Calculations on Co₂B (#140) with r2SCAN meta-GGA yield a lattice constant a of 4.920 Å, a lattice constant c of 4.260 Å, a density of 8.289 g/cm³, a mean distance to the nearest neighbour of 2.116 Å, a shortest distance from Co to its first shell of neighbours of 2.116 Å and a longest distance from Co to its first shell of neighbours of 2.701 Å. Experimentally, it has a = 5.016, c = 4.22 Å (CuAl2 type, X-ray powder diffraction) and a density of 8100 kg/m³.